DFT results

An oxygen vacancy in Sr₃Sc₄O₉ [#146] (Wyckoff position 9b at (0.01, 0.57, 0.03), most favourable chemical potential limit for the defect) was studied in r2SCAN with HSE06 band edges (remark: The perfect crystal gains by a distortion that a defect or a carrier set off in another calculation, so it is probably unstable at 0 K, and these numbers are for the undistorted form), where its formation energy with Fermi level at valence band top (charge +2) equals -7.12 eV, its formation energy with Fermi level at valence band top (charge +1) equals -3.52 eV, its formation energy with Fermi level at valence band top (charge 0) equals 0.54 eV and its formation energy with Fermi level at valence band top (charge -1) equals 5.12 eV.
Within r2SCAN with HSE06 band edges, a strontium substitutional on cesium in Cs₂ZrF₆ [#164] (optimal growth conditions for forming the defect) (remark: further charges may be stable) is found to have a formation energy with Fermi level in mid gap of -1.39 eV.
Within r2SCAN+U, a (241̄)-oriented surface of Zn₂WO₄ [#15] (terminated by half a layer of O over Zn, ZnWO₂, half a layer of O and 2 O, from the bulk band edges) is found to have an electron affinity of 4.26 eV.
Within DFT-HSE06, a lithium substitutional on cadmium in wurtzite CdTe is found to have a transition level above valence band (0/-1) of 0.07 eV and a transition level below conduction band (0/-1) of 1.54 eV. When CdTe (F-43m) is measured, the defect level above the valence band is 0.058 eV (for Li, acceptor) and the defect level above the valence band is 0.058 eV (for Li, acceptor, Cd site, photoluminescence).
A (100)-oriented surface of ordered Ba₀.₈₇₅Sr₀.₁₂₅TiO₃ [#107] (terminated by half a layer of Ti₈O₁₆ over Ba₇SrO₈, from the bulk band edges) was studied in DFT-HSE06, where its ionization energy equals 6.16 eV.
Within r2SCAN+rVV10, Ti₃SbS₈ [#166] is found to have a formation energy of -1.16 eV per atom.
Within DFT-HSE06, the (010) surface of C16H14CaN2O4 [C2/c] (ending in 2 O over 2 H and 2 H, from the bulk band edges) is found to have an ionization energy of 6.85 eV.
A substitutionally disordered alloy of GdTa₀.₆₂₅Nb₀.₃₇₅O₄ [#15] was studied in DFT-r2SCAN, where its mixing energy equals 0.3 meV/atom, its interaction parameter equals 0.008 eV per shared site, its net spin moment equals 0.00 μB/atom, its density equals 8.08 g/cm³ and its volume above Vegard's law equals -0.1 %.
Within r2SCAN+rVV10 with HSE06 band edges, a thallium vacancy in Tl₂SiS₃ [#2] (Wyckoff site 2i, x = 0.31, y = 0.26, z = 0.61) (remark: further charges may be stable) is found to have a transition level above valence band (0/-1) of 0.30 eV and a transition level below conduction band (0/-1) of 2.34 eV.
Within r2SCAN with HSE06 band edges, an oxygen interstitial in Hf₃SiO₈ [#121] is found to have a unpaired electrons (charge +2) of 0.00, a unpaired electrons (charge +1) of 1, a unpaired electrons (charge 0) of 0.00 and a unpaired electrons (charge -2) of 0.00.
Within r2SCAN with HSE06 band edges, Cl on S's site in AgTaS3 [Cmcm] (site 4c at 0 0.9 0.25) is found to have a transition level above valence band (+1/0) of 0.36 eV and a transition level below conduction band (+1/0) of 0.03 eV.
An interstitial molybdenum atom in Si₂(CN₂)N₂ [#41] was studied in DD-RSH-CAM, where its zero phonon line (electron capture at charge +1) equals 4.09 eV, its relaxation energy (electron capture at charge +1) equals 0.88 eV, its mean phonon energy (electron capture at charge +1) equals 92 meV, its classical barrier to nonradiative capture (electron capture at charge +1) equals 2.91 eV, its emission peak if radiative (electron capture at charge +1) equals 3.21 eV and its emission width at 300 K (electron capture at charge +1) equals 0.69 eV.
An isolated Al solute atom in Mn₃Pd₅ [#65] was studied in DFT-r2SCAN (remark: it replaces Mn; with a chemical potential of -0.88 eV for the replaced atom), where its heat of solution from its element equals -2.04 eV.
A (110)-oriented surface of Sr₃PdIrO₆ [#15] (terminated by SrO over O, from the bulk band edges) was studied in DFT-HSE06, where its electron affinity equals 2.73 eV.
A (100)-oriented surface of NaV₃(PO₄)₃ [#46] (terminated by half a layer of O over half a layer of NaPO₂, half a layer of O and VO₂) was studied in DFT-r2SCAN, where its work function equals 5.01 eV.
NiPd₂Se₆ [#12] was studied in DFT-HSE06, where its theoretical layer band gap equals 0.81 eV.